[HISS] CuAuSn (I4/mmm), Pd_{Cu} defect, 1/10 substitution: electronic density of states near the Fermi level (within about 0.4 eV) = 0.239 states/eV per atom
[HISS] SnZnO2 (P-1), (001) facet, 13.3 Å thin film: E_vac − E_CBM = 3.27 eV
[HSE12s] CoPd3 (P4/mmm), (110) facet, 5.7 Å thin film (remark: doubtful: it includes the strain energy of another functional's geometry): surface energy σ = 1.45 J m⁻²
[r2SCAN+SOC] TiTa4Mo5 (P4/mmm), Hf_{Ti} defect, 1/4 substitution (remark: doubtful: it includes the strain energy of another functional's geometry): ΔE_sub = 0.20 eV